Computed values

r²SCAN+rVV10 run on free-standing HfO₂ slab (parent phase: monoclinic P21/c, orientation: (-111), cation layers: 5), peroxo groups on both surfaces from 1 additional O per 44 Å² on each (remark: not checked against measurements; the k-mesh can miss a band edge) finished: electron affinity from the bulk CBM, averaged over both surfaces = 2.91 eV
HSE06 on r²SCAN+rVV10 geometries run on free-standing Hf₀.₅Zr₀.₅O₂ slab (parent phase: tetragonal P42/nmc, orientation: (110), cation layers: 6), indexed using lattice parameters 3.6, 3.6 and 5.2 Å, alternating planes of hafnium and zirconium, uptake of 1 H₂O per 26 Å² cell on each face (remark: not checked against measurements; it may have no barrier to the lower form; sensitive to the arrangement of H; only metastable; the k-mesh can miss a band edge) finished: electron affinity from the bulk CBM, averaged over both surfaces = 1.98 eV
r²SCAN+rVV10 run on free-standing ZrO₂ slab (parent phase: monoclinic P21/c, orientation: (111), cation layers: 4), bare surfaces (remark: not checked against measurements; the k-mesh can miss a band edge) finished: electron affinity from the bulk CBM, averaged over both surfaces = 3.08 eV